Computed values

formula; symmetry; system; method; result
laitakarite (Bi4Se2S); -; -; rVV10; DOS within ~0.4 eV of EF 0.182 states/eV per atom
NaLiSc2S4; P3m1; 1 + 1 superlattice; AM05; harmonic mean of the directional hole effective masses 0.493 m_0
TaNbAsP; No. 6; (2+2) SL; PET-MAD-S 1.6 (machine-learned potential); bulk elastic modulus 164 GPa
Mg2Ag2AsP; No. 99; (1+1) SL; r²SCAN+D3(BJ); cell volume per atom 17.9 Å³/atom
CsRbH2Te2; No. 11; (2+2) SL; r²SCAN+D3(BJ)-ATM; harmonic mean of the directional hole effective masses 0.806 m_0
Cs2Al2BiAsH2; P3m1; 1 + 1 superlattice; PBEsol; bulk elastic modulus 29 GPa
PdAl2; No. 225; -; WC; heat of formation -0.63 eV per atom
Y6HfTiO2; P4/mmm; 1 + 1 superlattice; MACE-MPA-0 (machine-learned potential); bulk elastic modulus 78 GPa
ZrTiAl6; No. 129; (2+2) SL; LDA; heat of formation -0.49 eV per atom
TaNbPd6; No. 11; (2+2) SL; r²SCAN; cell volume per atom 15.3 Å³/atom
La4Pd4CuAg; No. 51; (2+2) SL; r²SCAN; "density 7.998 g cm⁻³; mean nearest-neighbour distance 2.813 Å; length of lattice vector a 14.68 Å; b-axis lattice constant 3.921 Å; c 8.315 Å; average distance between Ag and its 2 nearest neighbours 2.801 Å"
In2SeS; No. 129; (2+2) SL; PBEsol; cell volume per atom 23.2 Å³/atom
AlGaN2; R3m; 1 + 1 superlattice; LDA; Debye temperature from elastic constants 741.1 K
Co4LiGaGe2; No. 123; (1+1) SL; PBEsol; heat of formation -0.28 eV per atom
TaNi4Zn; No. 216; -; LDA; heat of formation -0.27 eV per atom
Cu3Ni3Li2; No. 166; (2+2) SL; PBEsol+DMFT; "maximum PM-phase persistent d-shell moment 0.270 μB; largest instantaneous d-shell moment m_inst 0.990 μB; mass enhancement m*/m 2.009"